DFT results

Calculations on an O atom (neighbours Ga at 1.93 Å (which has 4 O), Ga at 2.00 Å (6 O), In at 2.23 Å (5 O), In at 2.55 Å (5 O); 2.48 Å from the defect) at an O vacancy (charge 0; the missing O was bonded to 1 In, 1 Ga and 2 Zn; nearest metals Zn at 1.8 Å, Ga at 1.9 Å, In at 2.0 Å, Zn at 2.5 Å and Zn at 3.7 Å) in amorphous InGaZnO4 (cooled at 270 K/ps) (1 eV broadening, energy scale calibrated to ZnO's measured peak) with r2SCAN with half a core hole (remark: such values missed their lab check; a learned potential made the glass) yield an onset of the O K-edge absorption (where the cross-section reaches 0.25 Mb) of 530.72 eV, a centroid of the O K-edge absorption (over 528 to 548 eV) of 538.69 eV, a peak energy of the O K-edge absorption (1st of 3 peaks) of 533.6 eV, a peak energy of the O K-edge absorption (2nd of 3 peaks) of 537.6 eV and a peak energy of the O K-edge absorption (3rd of 3 peaks) of 539.4 eV.
With r2SCAN with half a core hole, we obtain for an O atom (neighbours Ga at 1.81 Å (which has 3 O), Ga at 1.90 Å (4 O), Zn at 2.09 Å (4 O); 2.7 Å from the defect) at an O vacancy (charge +2; the missing O was bonded to 2 Ga and 1 Zn; nearest metals Ga at 2.3 Å, Zn at 2.7 Å, Ga at 3.2 Å, Ga at 3.4 Å and Zn at 3.5 Å) in amorphous In-Ga-Zn oxide (In:Ga:Zn = 1:3:2) (1 eV broadening, energy scale calibrated to ZnO's measured peak) (remark: such values missed their lab check; a learned potential made the glass) an onset of the O K-edge absorption (where the cross-section reaches 0.25 Mb) of 531.72 eV, a centroid of the O K-edge absorption (over 528 to 548 eV) of 538.58 eV, a peak energy of the O K-edge absorption (1st of 2 peaks) of 535.6 eV and a peak energy of the O K-edge absorption (2nd of 2 peaks) of 544.8 eV.
With LAK with a full core hole on r2SCAN geometries, we obtain for an O atom (neighbours Ga at 1.82 Å (which has 4 O), Ga at 1.87 Å (5 O), Ga at 1.94 Å (5 O); 3.14 Å from the defect) at an O vacancy (charge +2; the missing O was bonded to 3 Ga; nearest metals Ga at 1.8 Å, Ga at 2.2 Å, Ga at 2.4 Å, Ga at 2.4 Å and Ga at 3.2 Å) in a-Ga2O3 (broadening = 1 eV, energy calibrated to expt. ZnO peak) (remark: such values missed their lab check; a learned potential made the glass; includes a lasting rearrangement of the glass) an onset of the O K-edge absorption (where the cross-section reaches 0.25 Mb) of 532.74 eV, a centroid of the O K-edge absorption (over 528 to 548 eV) of 539.07 eV, a peak energy of the O K-edge absorption (1st of 2 peaks) of 535.0 eV and a peak energy of the O K-edge absorption (2nd of 2 peaks) of 543.3 eV.
Calculations on an O atom (neighbours Ga at 1.89 Å (which has 5 O), Zn at 2.08 Å (5 O), In at 2.10 Å (6 O), In at 2.26 Å (6 O)) in amorphous InGaZnO_x (In/Ga/Zn molar ratio 4/2/3) (pristine, quenched model 4, 1 eV broadening, energies calibrated against the measured ZnO peak) with r2SCAN with half a core hole (remark: such values missed their lab check; a learned potential made the glass) yield an onset of the O K-edge absorption (where the cross-section reaches 0.25 Mb) of 531.89 eV, a centroid of the O K-edge absorption (over 528 to 548 eV) of 539.19 eV, a peak energy of the O K-edge absorption (1st of 6 peaks) of 534.0 eV, a peak energy of the O K-edge absorption (2nd of 6 peaks) of 537.4 eV, a peak energy of the O K-edge absorption (3rd of 6 peaks) of 539.3 eV and a peak energy of the O K-edge absorption (4th of 6 peaks) of 541.4 eV.
Calculations on an O atom (neighbours Ga at 1.87 Å (which has 4 O), Ga at 1.91 Å (6 O), In at 2.06 Å (6 O)) in amorphous In-Ga oxide (In:Ga = 1:1) (defect-free, quenched sample 3, 1 eV broadening, energy scale calibrated to ZnO's measured peak) with LAK with a full core hole on r2SCAN geometries (remark: such values missed their lab check; a learned potential made the glass) yield an onset of the O K-edge absorption (where the cross-section reaches 0.25 Mb) of 532.13 eV, a centroid of the O K-edge absorption (over 528 to 548 eV) of 539.08 eV, a peak energy of the O K-edge absorption (1st of 3 peaks) of 535.1 eV, a peak energy of the O K-edge absorption (2nd of 3 peaks) of 539.3 eV and a peak energy of the O K-edge absorption (3rd of 3 peaks) of 542.7 eV.